Calculated properties

r2SCAN run on Ta4CN3 in Pm-3m finished: elastic constant (C11) = 752 GPa, elastic constant (C12) = 151 GPa, elastic constant (C44) = 98.3 GPa
r2SCAN run on Ca3Pu2MoN6 in C2/m finished: volume = 13.8 Å³/atom
r²SCAN+U run on quadruple perovskite HoCu3Mn4O12 finished: plasma frequency = 2.04 eV, rms Fermi velocity = 3.35 ×10⁵ m/s, resistivity times mean free path = 41.8 ×10⁻¹⁶ Ω m², spin polarisation of current = 100 %
HSE06 run on CaCoAs2O7 in P21/c finished: calculated band gap = 4.04 eV
r²SCAN+rVV10 run on Na2EuMgSb2 in Pmc21 finished: quadrupole coupling size (Mg) = 4.30 MHz, highest NQR line (Mg) = 1.16 MHz
r2SCAN run on Y3Fe2Ru4 in P-1 finished: states at the Fermi level = 0.82 per eV per atom
r²SCAN + spin-orbit coupling run on SrCuScSe3 in Cmcm finished: r2SCAN gap with the coupling = 0.89 eV
r2SCAN run on La2Pd4Al5 in Fmmm finished: volume = 19.5 Å³/atom